First-principles data

tetragonal Cr2Mn3Al in P4/mmm, tetragonal (+3% (001) biaxial strain, out-of-plane dimension fixed) was studied in MACE-MPA-0 (machine-learned potential) (remark: without LO-TO splitting), where its highest phonon wavenumber at q = 0 (without LO–TO splitting) equals 248 cm⁻¹.
trigonal CsGeSbI6 in P312, trigonal was studied in GGA-PBEsol (remark: without LO-TO splitting), where its highest phonon wavenumber at q = 0 (without LO–TO splitting) equals 167 cm⁻¹.